DFT results

TaSnBaNaO₆ in P4/nmm, No. 129 | r2SCAN meta-GGA | calculated E_g^dir 4.36 eV
Ag5Ga6O12 in Pmmn, (001) surface | r2SCAN meta-GGA | surface energy γ 0.79 J/m2